Simulation summary

4H-SiC, Ti_i, 4H polytype, charge 0, spin 1, about Cs symmetry
functional: DD-PBE0 on HSE06 geometries
remark: the ground state is unsure
sum of C atomic spin populations: 0.52 electrons
sum of Si atomic spin populations: 0.51 electrons
sum of Ti atomic spin populations: 0.97 electrons